Calculated properties

formula; symmetry; case; functional; density of states within about 0.2 eV of the Fermi energy [states/eV per atom]
CoNiGeSi; Pmc21; (010) surface, 5.9 Å film; r²SCAN; 0.488